Simulation summary

## Al2O3 (space group C2/m)
r²SCAN + spin-orbit coupling results
spin splitting ΔEVB: 0.00 meV
coefficient α of the SOC-induced valence-band spin splitting: 0.00 eV Å
spin-splitting energy ΔE (CB): 0.00 meV
conduction-band spin-splitting constant α: 0.00 eV Å

## copper indium sulfide (space group Pnma, orthorhombic)
r²SCAN + spin-orbit coupling results
spin splitting ΔEVB: 0.00 meV
coefficient α of the SOC-induced valence-band spin splitting: 0.00 eV Å
spin-splitting energy ΔE (CB): 0.00 meV
conduction-band spin-splitting constant α: 0.00 eV Å

## Fr2RbGaF6 (space group Fm-3m, cubic)
r²SCAN + spin-orbit coupling results
spin splitting ΔEVB: 0.00 meV
coefficient α of the SOC-induced valence-band spin splitting: 0.00 eV Å
spin-splitting energy ΔE (CB): 0.00 meV
conduction-band spin-splitting constant α: 0.00 eV Å

## C4H16I4N2O2Sn (space group P21/c, monoclinic)
r²SCAN + spin-orbit coupling results
spin splitting ΔEVB: 0.00 meV
coefficient α of the SOC-induced valence-band spin splitting: 0.00 eV Å
spin-splitting energy ΔE (CB): 0.00 meV
conduction-band spin-splitting constant α: 0.00 eV Å

## C17H14BrNO4 (space group P-1, triclinic)
r²SCAN + spin-orbit coupling results
spin splitting ΔEVB: 0.00 meV
coefficient α of the SOC-induced valence-band spin splitting: 0.00 eV Å
spin-splitting energy ΔE (CB): 0.00 meV
conduction-band spin-splitting constant α: 0.00 eV Å

## rock-salt thallium(I) chloride (space group Fm-3m, cubic)
r²SCAN + spin-orbit coupling results
spin splitting ΔEVB: 0.00 meV
coefficient α of the SOC-induced valence-band spin splitting: 0.00 eV Å
spin-splitting energy ΔE (CB): 0.00 meV
conduction-band spin-splitting constant α: 0.00 eV Å

## cryolite-type sodium hexafluorogallate
r²SCAN + spin-orbit coupling results
spin splitting ΔEVB: 0.00 meV
coefficient α of the SOC-induced valence-band spin splitting: 0.00 eV Å
spin-splitting energy ΔE (CB): 0.00 meV
conduction-band spin-splitting constant α: 0.00 eV Å

## Cs3CdGe2Br9 (space group P-3m1, trigonal)
r²SCAN + spin-orbit coupling results
spin splitting ΔEVB: 0.00 meV
coefficient α of the SOC-induced valence-band spin splitting: 0.00 eV Å
spin-splitting energy ΔE (CB): 0.00 meV
conduction-band spin-splitting constant α: 0.00 eV Å

## NaGeP (space group R3m, rhombohedral)
r²SCAN + spin-orbit coupling results
spin splitting ΔEVB: 3 meV
spin-splitting energy ΔE (CB): 17 meV

## CdSn2S3 (space group Imm2, orthorhombic)
r²SCAN + spin-orbit coupling results
spin splitting ΔEVB: 5 meV
coefficient α of the SOC-induced valence-band spin splitting: 0.18 eV Å
spin-splitting energy ΔE (CB): 0.00 meV
conduction-band spin-splitting constant α: 0.14 eV Å

## C13H13F3N2O4S (space group P-1, triclinic)
r²SCAN + spin-orbit coupling results
spin splitting ΔEVB: 0.00 meV
coefficient α of the SOC-induced valence-band spin splitting: 0.00 eV Å
spin-splitting energy ΔE (CB): 0.00 meV
conduction-band spin-splitting constant α: 0.00 eV Å

## C30H44P2PtS2 (space group P-1)
r²SCAN + spin-orbit coupling results
spin splitting ΔEVB: 0.00 meV
coefficient α of the SOC-induced valence-band spin splitting: 0.00 eV Å
spin-splitting energy ΔE (CB): 0.00 meV
conduction-band spin-splitting constant α: 0.00 eV Å

## ZnIn2TeS3 (space group P2/m, monoclinic)
r²SCAN + spin-orbit coupling results
spin splitting ΔEVB: 0.00 meV
coefficient α of the SOC-induced valence-band spin splitting: 0.00 eV Å
spin-splitting energy ΔE (CB): 0.00 meV
conduction-band spin-splitting constant α: 0.00 eV Å

## Bi2MoO6 (space group P42/mnm, tetragonal)
r²SCAN + spin-orbit coupling results
spin splitting ΔEVB: 0.00 meV
coefficient α of the SOC-induced valence-band spin splitting: 0.00 eV Å
spin-splitting energy ΔE (CB): 0.00 meV
conduction-band spin-splitting constant α: 0.00 eV Å

## C8H12N2O6 (space group P21/c, monoclinic)
r²SCAN + spin-orbit coupling results
spin splitting ΔEVB: 0.00 meV
coefficient α of the SOC-induced valence-band spin splitting: 0.00 eV Å
spin-splitting energy ΔE (CB): 0.00 meV
conduction-band spin-splitting constant α: 0.00 eV Å

## C2H5IN6PbS (space group P21/c, monoclinic)
r²SCAN + spin-orbit coupling results
spin splitting ΔEVB: 0.00 meV
coefficient α of the SOC-induced valence-band spin splitting: 0.00 eV Å
spin-splitting energy ΔE (CB): 0.00 meV
conduction-band spin-splitting constant α: 0.00 eV Å

## C12H22N10O8 (space group P-1)
r²SCAN + spin-orbit coupling results
spin splitting ΔEVB: 0.00 meV
coefficient α of the SOC-induced valence-band spin splitting: 0.00 eV Å
spin-splitting energy ΔE (CB): 0.00 meV
conduction-band spin-splitting constant α: 0.00 eV Å

## BeCN2 (space group I-4m2, tetragonal)
r²SCAN + spin-orbit coupling results
spin splitting ΔEVB: 0.00 meV
spin-splitting energy ΔE (CB): 0.00 meV

## Sr3Sc2O5Te (space group P4/mmm, tetragonal)
r²SCAN + spin-orbit coupling results
spin splitting ΔEVB: 0.00 meV
coefficient α of the SOC-induced valence-band spin splitting: 0.00 eV Å
spin-splitting energy ΔE (CB): 0.00 meV
conduction-band spin-splitting constant α: 0.00 eV Å

## Y5CuW8O32 (space group C2, monoclinic)
r²SCAN + spin-orbit coupling results
spin splitting ΔEVB: 3 meV
spin-splitting energy ΔE (CB): 8 meV
conduction-band spin-splitting constant α: 0.12 eV Å

## Li3Sc3SiS8 (space group R-3m, rhombohedral)
r²SCAN + spin-orbit coupling results
spin splitting ΔEVB: 0.00 meV
coefficient α of the SOC-induced valence-band spin splitting: 0.00 eV Å
spin-splitting energy ΔE (CB): 0.00 meV
conduction-band spin-splitting constant α: 0.00 eV Å

## HgZrTeO6 (space group P-31c)
r²SCAN + spin-orbit coupling results
spin splitting ΔEVB: 0.00 meV
coefficient α of the SOC-induced valence-band spin splitting: 0.00 eV Å
spin-splitting energy ΔE (CB): 0.00 meV
conduction-band spin-splitting constant α: 0.00 eV Å

## KZnBP2O8 (space group C2/c)
r²SCAN + spin-orbit coupling results
spin splitting ΔEVB: 0.00 meV
coefficient α of the SOC-induced valence-band spin splitting: 0.00 eV Å
spin-splitting energy ΔE (CB): 0.00 meV
conduction-band spin-splitting constant α: 0.00 eV Å

## AgGaIBr3 (space group P1, triclinic)
r²SCAN + spin-orbit coupling results
spin splitting ΔEVB: 0.00 meV
coefficient α of the SOC-induced valence-band spin splitting: 0.09 eV Å
spin-splitting energy ΔE (CB): 0.00 meV
conduction-band spin-splitting constant α: 0.17 eV Å

## CsCl5 (space group C2/m, monoclinic)
r²SCAN + spin-orbit coupling results
spin splitting ΔEVB: 0.00 meV
coefficient α of the SOC-induced valence-band spin splitting: 0.00 eV Å
spin-splitting energy ΔE (CB): 0.00 meV
conduction-band spin-splitting constant α: 0.00 eV Å

## HgSiPH (space group P3m1, trigonal)
r²SCAN + spin-orbit coupling results
spin splitting ΔEVB: 0.00 meV
spin-splitting energy ΔE (CB): 0.00 meV
conduction-band spin-splitting constant α: 0.10 eV Å

## BaSr2SnSe4 (space group Imma, orthorhombic)
r²SCAN + spin-orbit coupling results
spin splitting ΔEVB: 0.00 meV
coefficient α of the SOC-induced valence-band spin splitting: 0.00 eV Å
spin-splitting energy ΔE (CB): 0.00 meV
conduction-band spin-splitting constant α: 0.00 eV Å

## Sn3W(PO4)6 (space group R3, rhombohedral)
r²SCAN + spin-orbit coupling results
spin splitting ΔEVB: 7 meV
conduction-band split-off energy: 0.48 eV
spin-splitting energy ΔE (CB): 10 meV
conduction-band spin-splitting constant α: 0.09 eV Å

## InPa(BO3)2 (space group C2/c, monoclinic)
r²SCAN + spin-orbit coupling results
spin splitting ΔEVB: 0.00 meV
coefficient α of the SOC-induced valence-band spin splitting: 0.00 eV Å
spin-splitting energy ΔE (CB): 0.00 meV
conduction-band spin-splitting constant α: 0.00 eV Å

## SrZn2Ti2O7 (space group Imm2)
r²SCAN + spin-orbit coupling results
spin splitting ΔEVB: 1 meV
spin-splitting energy ΔE (CB): 0.00 meV

## NHS2O4Cl2 (space group P21/c, monoclinic)
r²SCAN + spin-orbit coupling results
spin splitting ΔEVB: 0.00 meV
coefficient α of the SOC-induced valence-band spin splitting: 0.00 eV Å
spin-splitting energy ΔE (CB): 0.00 meV
conduction-band spin-splitting constant α: 0.00 eV Å

## La(SeO3)F (space group P21/c, monoclinic)
r²SCAN + spin-orbit coupling results
spin splitting ΔEVB: 0.00 meV
coefficient α of the SOC-induced valence-band spin splitting: 0.00 eV Å
spin-splitting energy ΔE (CB): 0.00 meV
conduction-band spin-splitting constant α: 0.00 eV Å